| compound | symmetry | theory | electron effective mass [m_e] |
|---|---|---|---|
| Al2TaNbS8 | C2 | RPBE | 0.77 |